Computed values

1. monoclinic cesium aluminum sulfide (CsAlS₂) [C2/c, no. 15], -2.25% uniaxial deformation along [010], cell otherwise fixed: evGW0@r²SCAN calculated E_g 5.70 eV
2. hexagonal iron oxide (FeO) [P6₃/mmc, no. 194], uud spin arrangement: PBEsol calculated E_g 0.00 eV
3. hexagonal strontium osmium oxide (SrOs₂O₆) [P6₃/mcm, no. 193]: r²SCANh (remark: doubtful) calculated E_g 0.35 eV
4. orthorhombic Mg₂Hf₂SbAs [Cmcm, no. 63], (001)-plane biaxial strain: +1%, cell clamped out of plane: r²SCAN-L calculated E_g 0.00 eV
5. trigonal ScAl₂B₅N₈ [P3m1, no. 156]: rVV10 calculated E_g 0.00 eV
6. tetragonal aluminum chromium nickel carbide (AlCrNi₂C) [P4/mmm, no. 123]: HSE06 calculated E_g 0.00 eV
7. Sn4Ge2Se3Te3 [P2/m], +0.5% biaxial strain in the (001) plane: r2SCAN calculated E_g 0.00 eV
8. rhombohedral intermetallic Ni₂AgAl₄ [R3m, no. 160], fixed Ni₂CuAl₄ cell: HSE06 calculated E_g 0.00 eV
9. monoclinic SrTa₂Sb₂O₁₁ [Cm, no. 8]: HSE06 calculated E_g 3.74 eV
10. orthorhombic SrTaNO₂ [Ima2, no. 46], (001) biaxial strain, ε = -4.5%: HSE06 calculated E_g 1.76 eV; vs measured: unstrained SrTaNO2 (I4/mcm): optical gap = 2.1 eV (powder, diffuse reflectance onset)
11. trigonal VPtSe₂Te₂ [P3̄m1, no. 164]: LDA (VWN) calculated E_g 0.00 eV
12. trigonal intermetallic Fe₅In [P3̄m1, no. 164]: LDA calculated E_g 0.00 eV
13. monoclinic intermetallic Ir₃Ag₄Cu [P2/m, no. 10], fixed Co₃Ag₄Cu cell: r2SCAN calculated E_g 0.00 eV
14. MgSnSe2 [P-6m2], on the lattice of MgZnSe2: HSE03 calculated E_g 0.00 eV
15. ScAl5B2N8 [P3m1]: LDA calculated E_g 2.19 eV
16. tetragonal intermetallic Zr₂RuNiBi₂ [I4̄2d, no. 122]: LC-ωPBE calculated E_g 4.41 eV